DFT results

* amorphous InGaZnO4 with 6.9 OH per nm², surface In atom (bonded to 4 O, and to Cl of the adsorbate; 1.4 Å below the adsorbate-free surface's top heavy atom) beside intact adsorbed Si2Cl6, coverage 0.86 per nm²: r2SCAN ΔSCF on r2SCAN+rVV10 geometries (remark: its lab check passed, but had no case like this; one small patch, and a learned potential made the glass; the surface is metastable, as it has a lower form; its calibration, in a metal, may not carry over; at best metastable, as a reacted form is lower; a bond of the surface opens) core-level In 3d5/2 binding energy (from the vacuum level of the adsorbate-free surface, calibrated to one measured line) 450.08 eV
* InP(100)-(2×2), ending in P dimers with one H each, surface In atom (bonded to 4 P; 1.6 Å below the surface's top heavy atom; one of 8 alike): HSE06 ΔSCF on r2SCAN+rVV10 geometries (remark: its lab check passed, but had no case like this; its calibration, in a metal, may not carry over) core-level In 3d5/2 binding energy (from the vacuum level, calibrated to one measured line) 449.05 eV